Crystal & System & Method & Remark & Harmonic wavenumber [cm-1] \\
\hline
α-cristobalite SiO$_{2}$(101) surface with 4.9 single silanol groups per nm² & band of the O-H stretch of hydrogen-bonded OH bonded to Si (one mode per cell) at the reacting site after the step O-Mo(NMe2)3* → O-MoH(NMe2)2* + MeN=CH2 (earlier: Mo(NMe2)4 binds at O-H and loses NMe2 as HNMe2), 1.6 nm² cell & rev-vdW-DF2 & such values missed their lab check in r2SCAN+rVV10; the product may have lower forms & 3316 \\